Simulation summary

Ag2ClF (space group P4/mmm, no. 123)
functional: SevenNet-l3i5 (machine-learned potential)
incompressibility: 46 GPa

GaAlCu2O4 (space group P-3m1, no. 164)
functional: LDA
incompressibility: 185 GPa

Pb2SrBaO6 (space group Fm-3m, no. 225)
functional: WC
incompressibility: 111 GPa

Ni3Nb4P8 (space group P-4m2, no. 115)
functional: SevenNet-l3i5 (machine-learned potential)
incompressibility: 225 GPa

Ir5Y (space group P6/mmm, no. 191)
functional: PBEsol
incompressibility: 260 GPa

Ti2SnPb3O9 (space group P4mm, no. 99)
functional: PBE
incompressibility: 68 GPa

cubic HfSrO3
functional: PBEsol
incompressibility: 177 GPa

Mo6SbSe8 (space group R-3)
functional: PET-OMAD-S (machine-learned potential)
incompressibility: 68 GPa